Calculated properties

formula; symmetry; theory; result
Y2Mg3Al2; Cmmm; r²SCAN; "Vzz at the Y nucleus -3.93 ×10²¹ V/m²; asymmetry parameter of the electric field gradient at Y 0.18; Vzz at the Al nucleus 1.66 ×10²¹ V/m²; asymmetry parameter of the electric field gradient at Al 0.40; abs(CQ) for Al 5.90 MHz; Al NQR frequency ν_NQR (highest line) 1.72 MHz"
Ti5CrIr4; P4/mmm; r²SCAN; "Vzz at the Cr nucleus 3.76 ×10²¹ V/m²; asymmetry parameter of the electric field gradient at Cr 0.00; abs(CQ) for Cr 13.6 MHz; Cr NQR frequency ν_NQR (highest line) 6.82 MHz"
ScHfTi2As2; I4mm; r²SCAN; "Vzz at the Sc nucleus -2.41 ×10²¹ V/m²; asymmetry parameter of the electric field gradient at Sc 0.01; abs(CQ) for Sc 12.8 MHz; Sc NQR frequency ν_NQR (highest line) 2.75 MHz; Vzz at the Hf nucleus -16.3 ×10²¹ V/m²; asymmetry parameter of the electric field gradient at Hf 0.01"
Li3AlGeO5; Pna21; r²SCAN; "Vzz at the Al nucleus -1.21 ×10²¹ V/m²; asymmetry parameter of the electric field gradient at Al 0.35; abs(CQ) for Al 4.28 MHz; Al NQR frequency ν_NQR (highest line) 1.25 MHz; Vzz at the Ge nucleus -9.60 ×10²¹ V/m²; asymmetry parameter of the electric field gradient at Ge 0.82"
Hf2ZnN; Cmcm; r²SCAN; "Vzz at the Zn nucleus 4.79 ×10²¹ V/m²; asymmetry parameter of the electric field gradient at Zn 0.29; abs(CQ) for Zn 14.1 MHz; Zn NQR frequency ν_NQR (highest line) 4.17 MHz; Vzz at the N nucleus -1.65 ×10²¹ V/m²; asymmetry parameter of the electric field gradient at N 0.21"
RhBi; Pnma; r²SCAN; "Vzz at the Rh nucleus 1.49 ×10²¹ V/m²; asymmetry parameter of the electric field gradient at Rh 0.63; Vzz at the Bi nucleus 29.6 ×10²¹ V/m²; asymmetry parameter of the electric field gradient at Bi 0.70; abs(CQ) for Bi 302 MHz; Bi NQR frequency ν_NQR (highest line) 48.4 MHz"
LaMg6Ag2; P4/mmm; r²SCAN; "Vzz at the La nucleus 5.30 ×10²¹ V/m²; asymmetry parameter of the electric field gradient at La 0.00; abs(CQ) for La 26.4 MHz; La NQR frequency ν_NQR (highest line) 5.66 MHz; Vzz at the Ag nucleus -3.01 ×10²¹ V/m²; asymmetry parameter of the electric field gradient at Ag 0.00"
Ba8Sr; Cmcm; r²SCAN; "Vzz at the Sr nucleus 2.10 ×10²¹ V/m²; asymmetry parameter of the electric field gradient at Sr 0.04; abs(CQ) for Sr 15.5 MHz; Sr NQR frequency ν_NQR (highest line) 2.58 MHz"
Mg4RhPd3; R-3m; r²SCAN; "Vzz at the Rh nucleus -0.11 ×10²¹ V/m²; asymmetry parameter of the electric field gradient at Rh 0.00"
KC6HO4Cl2·2H2O; P21/c; r²SCAN+rVV10; "Vzz at the K nucleus -1.63 ×10²¹ V/m²; asymmetry parameter of the electric field gradient at K 0.67; abs(CQ) for K 2.37 MHz; K NQR frequency ν_NQR (highest line) 1.27 MHz"
Mg3NiAg2In3; P-62m; r²SCAN; "Vzz at the Mg nucleus -0.28 ×10²¹ V/m²; asymmetry parameter of the electric field gradient at Mg 0.17; abs(CQ) for Mg 1.33 MHz; Mg NQR frequency ν_NQR (highest line) 0.397 MHz; Vzz at the Ni nucleus 1.58 ×10²¹ V/m²; asymmetry parameter of the electric field gradient at Ni 0.00"
TiNbAu6; C2/m; r²SCAN; "Vzz at the Ti nucleus 3.32 ×10²¹ V/m²; asymmetry parameter of the electric field gradient at Ti 0.04; abs(CQ) for Ti 19.8 MHz; Ti NQR frequency ν_NQR (highest line) 4.25 MHz; Vzz at the Nb nucleus 6.74 ×10²¹ V/m²; asymmetry parameter of the electric field gradient at Nb 0.08"